rhodium (111) with an overlayer of platinum (strain −2%, temperature 250 °C, pressure 10000 Pa)
functional: RPBE
lowest exchange energy E_ex with the second layer: 0.46 eV
E_act for O + H: 0.78 eV
barrier to reaction between OH and H: 0.21 eV

Cu(111) at −1% strain, 150 °C, 100 Pa
functional: our DFT code (PBE)
lowest exchange energy E_ex with the second layer: 0.00 eV
E_act for O + H: 1.10 eV
base-10 logarithm of the cleaning time in seconds: 0.80

+1% strained Pt3Sn/Ru(0001) surface at 10000 Pa and 160 °C
functional: our DFT code (PBE)
lowest exchange energy E_ex with the second layer: 1.05 eV
E_act for O + H: 0.52 eV
barrier to reaction between OH and H: 0.36 eV
base-10 logarithm of the cleaning time in seconds: -3.06

nickel (111) with an overlayer of copper (strain +1.5%, temperature 200 °C, pressure 100 Pa)
functional: RPBE
lowest exchange energy E_ex with the second layer: 0.29 eV
E_act for O + H: 1.10 eV
barrier to reaction between OH and H: 1.01 eV

ruthenium (0001) with an overlayer of platinum (strain −2%, temperature 25 °C, pressure 1 Pa)
functional: RPBE
lowest exchange energy E_ex with the second layer: 1.01 eV
E_act for O + H: 0.70 eV
barrier to reaction between OH and H: 0.29 eV

Rh3Pt/Ru(0001) at −2% strain, 320 °C, 10000 Pa
functional: VASP (RPBE)
lowest exchange energy E_ex with the second layer: 0.28 eV
E_act for O + H: 1.18 eV
barrier to reaction between OH and H: 0.78 eV
base-10 logarithm of the cleaning time in seconds: -1.71

Pt/Ir/Ru(0001) under −0.6% strain at 300 °C and 10000 Pa
functional: RPBE
lowest exchange energy E_ex with the second layer: 0.77 eV
E_act for O + H: 0.64 eV
barrier to reaction between OH and H: 0.26 eV

Pd3Pt-covered Ir(111) at P = 1000 Pa and T = 25 °C
functional: VASP (RPBE)
lowest exchange energy E_ex with the second layer: 0.57 eV
E_act for O + H: 1.05 eV
barrier to reaction between OH and H: 0.77 eV
base-10 logarithm of the cleaning time in seconds: 3.47

Os(0001) at +2% strain, 400 °C, 10000 Pa
functional: our DFT code (PBE)
lowest exchange energy E_ex with the second layer: 0.00 eV
E_act for O + H: 1.63 eV
barrier to reaction between OH and H: 0.86 eV
base-10 logarithm of the cleaning time in seconds: -1.05

Ag3Pd/Ag(111), 150 °C, 100 Pa
functional: our DFT code (PBE)
lowest exchange energy E_ex with the second layer: -0.27 eV
E_act for O + H: 0.77 eV
barrier to reaction between OH and H: 0.52 eV
base-10 logarithm of the cleaning time in seconds: -1.01

Pd/Ru(0001) surface (T = 90 °C)
functional: RPBE
lowest exchange energy E_ex with the second layer: 1.26 eV

−2% strained Pt3Pd/Ir(111) surface at 100 Pa and 35 °C
functional: our DFT code (PBE)
lowest exchange energy E_ex with the second layer: 0.38 eV
E_act for O + H: 0.86 eV
barrier to reaction between OH and H: 0.30 eV
base-10 logarithm of the cleaning time in seconds: 0.84